Within harmonic transition-state theory on optB88-vdW//rev-vdW-DF2, SiH$_3$I* → SiH$_3$* + I* on Si-terminated C54-TiSi$_2$(111) (15.4 preadsorbed Si/nm²) (periodic surface cell of 1.36 square nanometres) (remark: the same calculation in rev-vdW-DF2 missed its lab check on clean surfaces' barriers; the surface itself rearranges; the layer is metastable) is found to have a log10 of the forward rate constant in s⁻¹ at 200 °C of 7.0, a log10 of the forward rate constant in s⁻¹ at 300 °C of 7.9, a log10 of the forward rate constant in s⁻¹ at 400 °C of 8.5 and a log10 of the reaction probability per gas-surface collision at 300 °C of -2.8.
Ta-doped 2H-MoSe$_2$ (P63/mmc) with 2% of Mo sites substituted (3.2×10²⁰ cm⁻³) (bulk layered structure, periodically repeated neutral impurities, r2SCAN+rVV10 lattice of the pure host, spin-orbit coupling not included) was studied in LAK on r2SCAN+rVV10 geometries (remark: not checked against measurements), where its VBM position above E$_F$ equals 0.161 eV and its depth of the Fermi level below the CBM equals 1.200 eV.